Calculated properties

Calculations on a Ga atom (bonded to 4 O; 2.47 Å from the defect) at interstitial H (charge -1; as a hydroxyl; nearest metals Ga at 2.5 Å, Ga at 2.7 Å, In at 2.7 Å, In at 2.7 Å and Zn at 2.8 Å) in a-In–Ga–Zn–O with cation ratio In:Ga:Zn = 1:4:1 with r2SCAN (remark: not checked against measurements; a learned potential made the glass; metals trap two of the electrons, and in HSE06 such forms are almost never as stable as charge +1; includes a lasting rearrangement of the glass; without the cell's charged background, about 0.2 eV higher per unit of positive charge; with the core hole its sign may differ) yield an initial-state Ga 1s binding-energy shift (relative to its element's mean in the defect-free film) of -0.16 eV and an initial-state Ga 1s binding-energy shift (relative to the same atom without the defect) of -0.05 eV.
Calculations on the surface dissociation step CH₃* + * → CH₂* + H* on Si/Ti-terminated Ti₅Si₃(0001) with rev-vdW-DF2 (remark: not checked against measurements; the program warned about an electronic state) yield a reaction energy (each species adsorbed separately) of -0.64 eV.
Calculations on the reaction Ru(C6H6)(chd)* → Ru(cyclo[CH2CHCHCHCHCH])(C6H6)* + H* on Ru(10-15) precovered with 5.9 O per nm² (1.69 nm² cell, chd: 1,3-cyclohexadiene) with rev-vdW-DF2 (remark: the barrier may be far too high, as the path may not begin at the reactant's lowest pose; the layer rearranges into a higher form than its reference, and a lower one may exist; the search may have missed a lower arrangement of the layer; the barrier may be too low, as DFT didn't follow the whole path) yield a C-H distance in the transition state (breaking bond) of 1.53 Å, a magnitude of the transition state's imaginary frequency (rigid slab) of 701 cm-1, a net Bader charge on the adsorbate in the transition state of -0.03 e and a zero-point correction to the forward barrier of -0.17 eV.
Calculations on the Y_Hf–V_O complex in ordered Hf₀.₅Zr₀.₅O₂ (Pc) (polar orthorhombic phase, Hf and Zr in alternate (001) planes, charge 0, spin 1/2, on the O site with 2 Hf and 1 Zr at a mean 2.11 Å, about C1 symmetry, nucleus: O with 2 Hf at 2.08 to 2.34 Å and 2 Zr at 2.17 to 2.22 Å, 2.22 Å from the atom with the most spin) with DD-PBE0 on HSE06 geometries yield an isotropic ¹⁷O hyperfine coupling a of -12.8 MHz, an axial ¹⁷O hyperfine coupling b (A∥ = a + 2b) of -4.43 MHz and a net spin on the atom (in its Voronoi cell) of 0.071 electrons.